Calculated properties

reactant complex of the gas-phase protolysis MoH2Cp2 + H2O2 → MoH(OOH)Cp2 + H2, singlet by ωB97X-D3(BJ) => S − ΣS(free reactants) at 298 K, 1 bar -136.1 J/(mol K), Σq_Hirshfeld (atoms of reactant 1) 0.08 e
monoclinic hafnium dioxide in No. 14, complex formed by magnesium replacing hafnium and tin replacing hafnium, charge -1, spin 1/2, about C1 symmetry, nucleus: O with 1 Hf at 2.17 Å, 1 Mg at 2.17 Å and 1 Sn at 2.21 Å, with the most spin by HSE06 (remark: this charge is never the stable one) => net p-electron spin within the atom's projector augmented-wave sphere 0.690 electrons
CuAu-I ordered InGaAs2 in P-4m2, C on As's site next to Te on As's site, In and Ga in alternate (001) planes (the real alloy is mostly random), charge 0 by r²SCAN (remark: such values missed their lab check, which had only other elements; one k-point can split like atoms by about 0.3 eV) => Ga 2p XPS binding energy shift from the pristine host (initial-state approximation, one atom 1.3 Å away from the defect center) -0.01 eV, initial-state EB(defective) − EB(pristine) for In 3d, averaged over 2 atoms 3.0 Å from the defect center -0.04 eV, initial-state EB(defective) − EB(pristine) for In 3d, averaged over 2 atoms 3.6 Å from the defect center 0.18 eV, Ga 2p XPS binding energy shift from the pristine host (initial-state approximation, one atom 3.9 Å away from the defect center) -0.27 eV, Ga 2p XPS binding energy shift from the pristine host (initial-state approximation, one atom 4.6 Å away from the defect center) 0.29 eV, initial-state EB(defective) − EB(pristine) for In 3d, averaged over 2 atoms 5.2 Å from the defect center 0.12 eV
a 4-atom Fe cluster on monolayer WS2, lowest flat-lying form by r2SCAN+rVV10 (remark: the flat form isn't level) => minimum Fe–Fe distance within the cluster 2.29 angstrom, shortest bond length to surface S 2.21 angstrom, net atomic charge summed over the cluster, Bader method 1.14 e, sum of the Hirshfeld spin moments of the cluster atoms 12.1 Bohr magnetons, cluster–substrate binding energy excluding the relaxation of the detached cluster (positive = bound) 2.74 eV
aqueous cleavage of the Si-N bond of Si(OPO(OH)2)(OH)2-NHSiH3 (a cluster model of nitride in phosphoric acid) by HF with HCl, 3 further explicit waters, etchant at 1 mol/L, its parts already together, associative path by ωB97M-V/SMD//B3LYP-D4 (remark: this method missed its lab check; the change with temperature is unreliable; ωB97M-V's Si-N barriers are far below those from measured etch rates) => activation free energy at 80 °C (largest rise from the reactants or any earlier minimum) 19.0 kJ mol⁻¹, common logarithm of the transition-state theory (TST) rate per bond per second with 1 molar pre-associated etchant at 80 °C 10.1
amorphous In-Ga-Zn-O (In:Ga:Zn = 1:1:4), In atom (with a share of the trapped electrons; neighbours O at 2.08, 2.09 and 2.12 Å; nearest metal In at 2.77 Å; 3.54 Å from the defect) at interstitial H (charge -1; as a hydroxyl; nearest metals Zn at 2.5 Å, Zn at 2.5 Å, In at 2.7 Å, Zn at 2.7 Å and Zn at 2.8 Å) by HSE06 ΔSCF on r2SCAN geometries (remark: not checked against measurements; a learned potential made the glass; metals trap two of the electrons, and in HSE06 such forms are almost never as stable as charge +1; includes a lasting rearrangement of the glass; without the cell's charged background, about 0.2 eV higher per unit of positive charge) => XPS chemical shift ΔEb of the In 3d level relative to its mean in the defect-free film -0.20 eV
GaN(0001) with 0.75 ML Cl (three per four top-layer Ga atoms), one impact of a neutral 50 eV Ar atom, incident along the normal, on a line that passes 1.65 Å from Cl 1.8 Å above the top and 1.91 Å from Cl 1.8 Å above the top, slab at 0 K, depths below the host's highest atom, negative above it by r2SCAN molecular dynamics (remark: the total energy wasn't well conserved; one trajectory, not a mean) => potential energy change ΔV at 0.8 fs along the trajectory -0.02 eV, potential energy change ΔV at 5 fs along the trajectory 0.08 eV, potential energy change ΔV at 9.2 fs along the trajectory 0.91 eV, potential energy change ΔV at 13.5 fs along the trajectory 4.27 eV, potential energy change ΔV at 18 fs along the trajectory 10.58 eV, potential energy change ΔV at 22.9 fs along the trajectory 12.57 eV
Zr (zirconium) in No. 194, interstitial palladium diffusion by optB86b-vdW on r2SCAN geometries (remark: not checked against measurements) => transition-state solution energy of Pd, highest saddle, vs. elemental bulk Pd 1.01 eV
single Hf adatom at a close-packed step on vicinal V(110) by RPBE (remark: the same calculation in r2SCAN+rVV10 missed its lab check on metal adatoms; the program warned about an electronic state) => ΔE_ads at the bottom of the step, from the free atom (negative for exothermic adsorption) -6.050 eV
surface reaction SiH₂I₂* → SiHI₂* + H* on silicon-terminated tetragonal WSi₂(112) precovered with 6.4 CH/nm², 1.24 nm² cell by optB88-vdW//rev-vdW-DF2 (remark: the same calculation in rev-vdW-DF2 missed its lab check on clean surfaces' barriers; the surface itself rearranges; the layer rearranges into a higher form than its reference, and a lower one may exist; the saddle is mainly another motion than the bond's breaking) => activation energy from the adsorbed reactant 0.68 eV, reverse barrier referenced to the products adsorbed separately 1.64 eV, TS energy shift, covered minus clean surface, gas-referenced 0.43 eV
gallium and vanadium co-doped ZrO₂, monoclinic P21/c polymorph, 6.25% and 6.25% of cation sites respectively, stress-free, one quasi-random Zr28Ga2V2O64 cell by r2SCAN+rVV10 => effective coordination number (ECN) of V 4.3, mean bond distance of V to its bonded neighbours 1.811 angstrom
(CH₃)₃CNH₂ on F/Rh(111) at an F precoverage of 9.9 atoms/nm², 1.01 nm² cell by r2SCAN+rVV10//rev-vdW-DF2 (remark: the same calculation in rev-vdW-DF2 missed its lab check on clean surfaces; the slab's lower magnetic state isn't used) => binding energy to the surface (negative if bound) -2.66 eV, ΔΔE_ads vs. clean surface (positive = weaker binding) -0.99 eV
Ti₂AlC in No. 194, zinc replacing titanium by r²SCAN => net Bader charge of zinc 0.29 e, local magnetic moment on Zn 0 Bohr magnetons, Ω_rel -0.8 Å^3, closest Zn-C contact 2.22 angstrom, closest Zn-Al contact 2.84 angstrom
reconstructed amorphous InGaZnO₄ with OH, then OH replaced by Br at 6.9 per nm², recoil ejection of ZnBr from the surface, kick along the outward normal to the group ZnBr as a whole with ligands that it shared with its neighbours, which has 2 Zn-O, 1 Zn-Br, 1 Br-In and 1 Br-Zn bonds to the surface and whose Zn lies 1.66 Å below the highest atom, 1.16 nm² cell at 0 K, one trajectory after a recoil of 4.775 eV, the departing fragment being the kicked atoms with any ligands that hung on them, less any that have broken away by r2SCAN molecular dynamics (remark: may be off, as the trajectory didn't conserve energy well; a learned potential made the glass) => rise of the departing fragment at a time of 23.04 fs 0.56 angstrom, rise of the departing fragment at a time of 44.04 fs 1.00 angstrom, rise of the departing fragment at a time of 74.04 fs 1.54 angstrom, rise of the departing fragment at a time of 104.04 fs 2.01 angstrom, rise of the departing fragment at a time of 140.04 fs 2.51 angstrom, rise of the departing fragment at a time of 179.04 fs 3.04 angstrom
HfZrO4 in Pc, N on O's site next to Y on Hf's site, polar orthorhombic phase, Hf and Zr in alternate (001) planes, charge +3, spin 1/2, on the O site with 2 Hf and 1 Zr at a mean 2.11 Å, about C1 symmetry, nucleus: Y with 7 O at 2.09 to 2.77 Å and 1 N at 2.34 Å, part of the defect, 2.34 Å from the atom with the most spin by DD-PBE0 on HSE06 geometries => ∫(ρ↑ − ρ↓) dV over the atom's Voronoi cell 0.021 electrons
C on O's site near the interface of amorphous SiO2 on amorphous InGaZnO4, 2.5 Å into the amorphous InGaZnO4 from interface 2 by TASK (remark: one site in one model; the glass itself may hold the carrier; includes a wider rearrangement of the stack; an unsure charge correction; its depth differs with its charge; the same calculation in HSE06 missed its lab check) => +4/-2 CTL referenced to the VBM of amorphous InGaZnO₄ 1.67 eV
C on Hf's site near the interface of monoclinic HfO2(001) on amorphous SiO2, 0.4 Å into the monoclinic HfO2 from interface 2, at a site bonded to 7 O, Fermi level at the VBM of monoclinic HfO2, against graphite and hcp Hf by HSE06 (remark: one site in one model; includes a wider rearrangement of the stack; a hybrid's energy for a metal is a doubtful reference; not checked against measurements) => ΔHf (q = +2) 5.49 eV, ΔHf (q = +1) 6.64 eV, ΔHf (q = 0) 7.66 eV
α-cristobalite SiO2(101) with 4.9 single silanols per nm², band of the Si-O stretch of O bonded to Hf and Si (mixed with the Hf-O stretch of O bonded to Hf and Si; one mode per cell) at the reacting site before the step O-Hf(OMe)3* + H2S → O-Hf(OMe)2(SH)* + MeOH (earlier: Hf(OMe)4 monomer binds at O-H and loses OMe as MeOH), 1.6 nm² cell by GGA-PBEsol (remark: such values missed their lab check in r2SCAN+rVV10) => harmonic vibrational frequency 1024 cm^-1
bilayer of GaSe-type Ga2SeTe (Te-Ga-Ga-Se from the bottom) on ZrSe2 in AbC CaaC stacking, sites lettered from the bottom, anions in capitals, strained to a common lattice by rev-vdW-DF2 (remark: not checked against measurements; rough, as the gap is nearly or fully closed; sensitive to the choice of valence shells) => energy relative to AbC AbbA stacking 86.05 meV per unit cell, d_int (distance between the layers' facing atomic planes) 3.828 angstrom
Mo₂C (molybdenum hemicarbide) in No. 60, interstitial rhodium diffusion, axes a < c < b by r²SCAN (remark: not checked against measurements) => Em along [001] 1.01 eV, 3D migration barrier 1.46 eV, transition-state solution energy of Rh, highest saddle, vs. elemental bulk Rh 5.86 eV
the aqueous cleavage of the Si-C bond of SiF3-CH2NH2 (a cluster model of a low-k film, as made or after a plasma) by HF, 3 further explicit waters, etchant at 1 mol/L, associative path by DLPNO-CCSD(T)/CBS//B3LYP-D4 plus ωB97M-V/SMD solvation (remark: this method missed its lab check) => ΔG of the reactant complex vs. separated reactants (25 °C) 0.4 kJ mol⁻¹, Gibbs free energy of the first transition state (Si-O bond formation and H transfer) relative to the separated reactants at 25 °C 24.7 kJ mol⁻¹, G_rel of the 1st intermediate (adduct, T = 25 °C, referenced to separated reactants) -44.1 kJ mol⁻¹, ΔG‡ of TS2 measured from the separated reactants at 25 °C (Si–F formation with 3 H transfers) 1.9 kJ mol⁻¹, relative Gibbs energy of the adduct INT2 (25 °C, separated reactants as zero) -52.4 kJ mol⁻¹, relative free energy of the third TS with respect to the separated reactants, Si-C scission and H transfer at 25 °C 56.7 kJ mol⁻¹
alpha-aluminium oxide in No. 167, interstitial nickel atom, neutral, averaged over directions by PBEsol (partly with r2SCAN force constants) + T-matrix and Boltzmann transport (remark: the same calculation in r2SCAN missed its lab check) => defect concentration at which κ_latt(300 K) is 10% below its defect-free value 1.6e+19 per cm³, defect concentration at which κ_latt(300 K) is 50% below its defect-free value 2.3e+20 per cm³
amorphous Al₂O₃ film between (111)-oriented platinum electrodes, O atom (bonded to 3 Al at 1.83 to 1.91 Å; 4.1 Å into the amorphous Al2O3 from the electrode's outer plane) in a stack by PBEsol ΔSCF on r2SCAN geometries (remark: atoms' shifts narrowly missed their lab check; one small model of the interface; the shift's zero is unsure by a few tenths of an eV) => O 1s BE shift (reference: mean peak position in amorphous Al₂O₃, 3–5.5 Å from the metal) -0.60 eV, initial-state shift of the oxygen 1s binding energy from its average in the amorphous Al₂O₃ at distances of 3 to 5.5 Å from the metal -0.46 eV, O 1s binding-energy shift due to final-state effects (reference: average line in amorphous Al₂O₃, 3 to 5.5 Å from the metal) -0.14 eV
amorphous Hf2Si2O5N2, reaction Si-O + NH3 → Si-NH2 + H-O of one molecule with one Si-O bond, mean over 3 typical bonds by r2SCAN on r2SCAN+rVV10 geometries (remark: the same calculation in r2SCAN+rVV10 missed its lab check on reaction energies; a learned potential made the glass; the search is unsure in glasses with a metal; at some sites it includes a lasting rearrangement of the glass) => energy change on reaction, starting from the free gas and the gas-free glass (negative when favoured) 1.25 eV